r2SCAN gives a neutral vacancy on the Co sublattice in CoCrP [Pnma] (μ_Co at the Co-rich limit) a formation energy without structural relaxation of 1.10 eV and a net magnetic moment change Δμ of -0.4 μB.